HSE06 predicts that CoSbTe [#14] has a calculated band gap of 0.00 eV.
r2SCAN-L gives phosphorus on the carbon site (next to 1 Cr and 5 Mo) in Mo5CrC6 [#44] (1 in every 12 substituted) (remark: doubtful: it includes the strain energy of another functional's geometry) a substitution energy of 0.68 eV.
PBEsol gives the Ta2RuPt(100) surface [#139] (d_slab = 4.0 Å) a density of states within about 0.2 eV of the Fermi level of 1.141 states/eV per atom.
PBEsol predicts that the Ti3MoIr2(100) surface [#65] (d_slab = 4.4 Å) has a surface energy of 2.53 J/m2.
vdW-DF3-opt2 gives a neutral Te-on-S antisite (site 4 of 4) in a sheet of W2MoS4Te2 (27-atom cell) (remark: doubtful) an ionization energy of 5.08 eV.
HSE12 predicts that the Rb2OsF6(110) surface [#225] (d_slab = 12.2 Å) (remark: doubtful) has a calculated smallest direct gap of 2.475 eV and a largest spin moment on one atom of 1.710 μB.
r2SCAN+SOC predicts that a neutral germanium monovacancy (site 1 of 3) in La2Pd3RuGe4 [#115] (vs. pure elements, 30 atoms/cell) (remark: doubtful: it includes the strain energy of another functional's geometry) has a formation energy of 1.13 eV.
optPBE-vdW predicts that La3Co2Si2N3 [#139] (remark: doubtful: it includes the strain energy of another functional's geometry) has a formation energy of -1.21 eV/atom.
PBEsol gives a neutral oxygen monovacancy in delafossite RhPdO2 (28 atoms per supercell) a density of states within about 0.4 eV of the Fermi level of 0.354 states/eV per atom.
r2SCAN predicts that Zn substituting for In in Mg2InGa [P4/mmm] (8.33% Zn) (remark: doubtful: the k-mesh, or the interpolation on it, may be too coarse) has a lattice constant a of 3.136 Å, a lattice constant c of 8.321 Å, a mean distance from the doped site to its 12 nearest neighbours of 3.103 Å and a change in volume per atom of -0.891 %.
rVV10 predicts that TaMoS3Te [#10] (remark: without LO-TO splitting) has a highest zone-center phonon frequency of 383 cm-1.
HSE06 predicts that molybdenum on the zirconium site in zircon-type ZrSiO4 (1 in every 6 substituted) (remark: doubtful: it includes the strain energy of another functional's geometry) has a substitution energy of 7.51 eV.
TM predicts that a neutral Zr interstitial in ZrTi2N [Cmmm] (36-atom cell) has a density of states within about 0.4 eV of the Fermi level of 0.614 states/eV per atom.
vdW-DF-cx+U+SOC gives a sheet of CoBr2 [P-3m1] (1 layer) an electron affinity of 4.50 eV.
HSE06 gives the WSTe(001) surface [#216] (d_slab = 10.2 Å) (remark: doubtful: it includes the strain energy of another functional's geometry) a surface energy of 0.36 J/m2.
MVS gives LuPt5As [#123] a density of states within about 0.4 eV of the Fermi level of 0.223 states/eV per atom.